| Compound | Space group | Case | Method | Theoretical band gap [eV] |
|---|---|---|---|---|
| AuRhGeS$_4$ | Imma | - | PBEsol+DMFT | 0.74 |
| Sc$_6$C$_2$Bi$_3$(101) surface | I4/mmm | slab thickness = 4.3 Å | PBEsol | 0.00 |
| InSnO3 | P-31m | - | DD-r2SCANH | 3.02 |
| Pd$_6$Au$_5$Al | Immm | - | r²SCAN | 0.00 |